Computed values

We ran harmonic transition-state theory on rev-vdW-DF2 on the reaction Al(CH3CH(CH2)CH3)* → Al* + CH3CH(CH2)CH3* on Al/Cu-terminated η2-CuAl(001) (axes b < c < a) (remark: this method missed its lab check on barriers; the barrier may be too low, as DFT didn't follow the whole path) and found that its log10 of the forward rate constant in s⁻¹ at 200 °C is 8.1, its log10 of the forward rate constant in s⁻¹ at 300 °C is 8.9, its log10 of the forward rate constant in s⁻¹ at 400 °C is 9.4 and its 300 °C reverse rate constant per site at unit coverages, log10(k/s⁻¹) is 6.9.

When Si$_{2}$H$_{6}$(a) → SiH$_{3}$SiH$_{2}$(a) + H(a) on Rh(211) precovered with 1.7 hexafluoroacetylacetonato ligands/nm² (1.78 nm² cell, hfac: hexafluoroacetylacetonate) is calculated with harmonic transition-state theory on r2SCAN+rVV10//rev-vdW-DF2 (remark: the same calculation in rev-vdW-DF2 missed its lab check on clean surfaces' barriers; an adsorbed state may be short-lived; only a state on top of the layer, and a chemisorbed one may have been missed; it may split as it lands; the layer has a lower arrangement that the search missed; the search may have missed a lower arrangement of the layer; the saddle is mainly another motion than the bond's breaking; the slab's lower magnetic state isn't used), the log10 of the forward rate constant in s⁻¹ at 200 °C is 10.9, the log10 of the forward rate constant in s⁻¹ at 300 °C is 10.9 and the log10 of the forward rate constant in s⁻¹ at 400 °C is 10.9.

When the NH$_{3}$* → NH$_{2}$* + H* step on ruthenium(0001) carrying 3.1 preadsorbed N,N'-dimethylacetamidinate (Me-amd) ligands per nm² (1.59 nm² cell, Me-amd: N,N'-dimethylacetamidinate) is calculated with harmonic transition-state theory on r2SCAN+rVV10//rev-vdW-DF2 (remark: the same calculation in rev-vdW-DF2 missed its lab check on clean surfaces' barriers), the log10 of the forward rate constant in s⁻¹ at 200 °C is 1.5, the log10 of the forward rate constant in s⁻¹ at 300 °C is 3.5, the log10 of the forward rate constant in s⁻¹ at 400 °C is 5.0, the 300 °C reverse rate constant per site at unit coverages, log10(k/s⁻¹) is -1.9 and the base-10 logarithm of the reaction probability per incident gas molecule at 300 °C, if not blocked by the layer is -7.3.

When the reaction CHOH* → COH* + H* on Al/Cu-terminated θ-CuAl2(101) is calculated with harmonic transition-state theory on RPBE//rev-vdW-DF2, the log10 of the forward rate constant in s⁻¹ at 200 °C is 3.2, the log10 of the forward rate constant in s⁻¹ at 300 °C is 5.0, the log10 of the forward rate constant in s⁻¹ at 400 °C is 6.4 and the 300 °C reverse rate constant per site at unit coverages, log10(k/s⁻¹) is 9.6.

We ran harmonic transition-state theory on rev-vdW-DF2 on the reaction Mo(cyclo[CCHCHCHCHCH])* → Mo* + cyclo[CCHCHCHCHCH]* on Mo/Si-terminated tetragonal MoSi2(110) (remark: this method missed its lab check on barriers; DFT didn't follow the whole path) and found that its log10 of the forward rate constant in s⁻¹ at 200 °C is -1.6, its log10 of the forward rate constant in s⁻¹ at 300 °C is 0.9, its log10 of the forward rate constant in s⁻¹ at 400 °C is 2.7 and its 300 °C reverse rate constant per site at unit coverages, log10(k/s⁻¹) is 11.8.

When the reaction Al(N(CH3)2)3* → Al(N(CH3)2)2* + N(CH3)2* on Al-terminated RuAl(100) precovered with 1.9 tmm per nm² (1.61 nm² cell, tmm: trimethylenemethane) is calculated with harmonic transition-state theory on optB88-vdW//rev-vdW-DF2 (remark: the same calculation in rev-vdW-DF2 missed its lab check on clean surfaces' barriers; may be too fast, as any rise to the separated fragments isn't counted), the log10 of the forward rate constant in s⁻¹ at 200 °C is 5.8, the log10 of the forward rate constant in s⁻¹ at 300 °C is 7.0, the log10 of the forward rate constant in s⁻¹ at 400 °C is 7.9 and the base-10 logarithm of the reaction probability per incident gas molecule at 300 °C, if not blocked by the layer is 0.0.

We ran harmonic transition-state theory on RPBE//rev-vdW-DF2 on the reaction IrCp(CO)2* → Ir(cyclo[CCHCHCHCH])(CO)2* + H* on Ir(111) precovered with 7.4 O per nm² (slab area 1.61 × 10⁻¹⁴ cm² per cell) (remark: the barrier may be far too high, as the path may not begin at the reactant's lowest pose; may be too fast, as any rise to the separated fragments isn't counted) and found that its log10 of the forward rate constant in s⁻¹ at 200 °C is -7.2, its log10 of the forward rate constant in s⁻¹ at 300 °C is -3.7, its log10 of the forward rate constant in s⁻¹ at 400 °C is -1.2 and its base-10 logarithm of the reaction probability per incident gas molecule at 300 °C, if not blocked by the layer is -20.8.

We ran harmonic transition-state theory on r2SCAN+rVV10//rev-vdW-DF2 on the reaction TiCpCl3* → TiCpCl2* + Cl* on Si-terminated C54-TiSi2(111) precovered with 13.9 H per nm² (slab area 1.36 × 10⁻¹⁴ cm² per cell) (remark: the same calculation in rev-vdW-DF2 missed its lab check on clean surfaces' barriers; the surface itself rearranges; may include a further rebuilding of the surface; may be too fast, as any rise to the separated fragments isn't counted) and found that its log10 of the forward rate constant in s⁻¹ at 200 °C is 2.5, its log10 of the forward rate constant in s⁻¹ at 300 °C is 4.1, its log10 of the forward rate constant in s⁻¹ at 400 °C is 5.3 and its base-10 logarithm of the reaction probability per incident gas molecule at 300 °C, if not blocked by the layer is -8.3.

When MoO$_{2}$Cl$_{2}$* dissociation to MoO$_{2}$Cl* + Cl* on Cl/Mo(321) with an initial coverage of 7.2 Cl atoms/nm² (slab area 1.11 × 10⁻¹⁴ cm² per cell) is calculated with harmonic transition-state theory on RPBE//rev-vdW-DF2 (remark: the layer rearranges into a higher form than its reference, and a lower one may exist; the saddle is mainly another motion than the bond's breaking; may be too fast, as any rise to the separated fragments isn't counted), the log10 of the forward rate constant in s⁻¹ at 200 °C is 8.5, the log10 of the forward rate constant in s⁻¹ at 300 °C is 9.3, the log10 of the forward rate constant in s⁻¹ at 400 °C is 9.8 and the base-10 logarithm of the reaction probability per incident gas molecule at 300 °C, if not blocked by the layer is -6.9.

We ran harmonic transition-state theory on rev-vdW-DF2 on the reaction SiH$_{2}$Cl$_{2}$* → SiHCl$_{2}$* + H* on Ni-terminated δ-Ni$_{2}$Si(100) (axes b < a < c) precovered with 5.7 CO per nm² (slab area 1.05 × 10⁻¹⁴ cm² per cell) (remark: this method missed its lab check on clean surfaces' barriers; the layer rearranges into a higher form than its reference, and a lower one may exist; an adsorbed state may be short-lived) and found that its log10 of the forward rate constant in s⁻¹ at 200 °C is 13.0, its log10 of the forward rate constant in s⁻¹ at 300 °C is 13.0 and its log10 of the forward rate constant in s⁻¹ at 400 °C is 13.1.

When the reaction MoNBr3* → MoBr3* + N* on Mo/N-terminated β-Mo2N(001) is calculated with harmonic transition-state theory on rev-vdW-DF2 (remark: this method missed its lab check on barriers; the barrier may be far too high, as the path may not begin at the reactant's lowest pose; a reactant or product has no intact minimum; further bonds break past the saddle), the log10 of the forward rate constant in s⁻¹ at 200 °C is -0.5, the log10 of the forward rate constant in s⁻¹ at 300 °C is 1.8 and the log10 of the forward rate constant in s⁻¹ at 400 °C is 3.4.

We ran harmonic transition-state theory on optB88-vdW//rev-vdW-DF2 on CH$_{3}$C* → CH$_{3}$* + C* on Co/Si-terminated CoSi$_{2}$(110) (remark: the same calculation in rev-vdW-DF2 missed its lab check on barriers) and found that its log10 of the forward rate constant in s⁻¹ at 200 °C is -7.5, its log10 of the forward rate constant in s⁻¹ at 300 °C is -3.9, its log10 of the forward rate constant in s⁻¹ at 400 °C is -1.4 and its 300 °C reverse rate constant per site at unit coverages, log10(k/s⁻¹) is 2.3.

When the reaction Hf(NH)I* + H* → Hf(NH)* + HI* on Hf/N-terminated HfN(100) is calculated with harmonic transition-state theory on rev-vdW-DF2 (remark: this method missed its lab check on barriers; freeing the products takes more than this barrier; probably too high; only an estimate, as no saddle converged; a reactant or product has no intact minimum), the log10 k$_{fwd}$ (s⁻¹ per site, unit coverages) at 200 °C is -19.7, the log10 k$_{fwd}$ (s⁻¹ per site, unit coverages) at 300 °C is -13.7 and the log10 k$_{fwd}$ (s⁻¹ per site, unit coverages) at 400 °C is -9.5.

When the reaction AlCpCl* → AlCl* + (Cp)* on Al-terminated NiAl(100) is calculated with harmonic transition-state theory on r2SCAN+rVV10//rev-vdW-DF2 (remark: the same calculation in rev-vdW-DF2 missed its lab check on barriers; an adsorbate's ring lies on the surface, and has nearly left its metal), the log10 of the forward rate constant in s⁻¹ at 200 °C is 0.8, the log10 of the forward rate constant in s⁻¹ at 300 °C is 3.1 and the log10 of the forward rate constant in s⁻¹ at 400 °C is 4.7.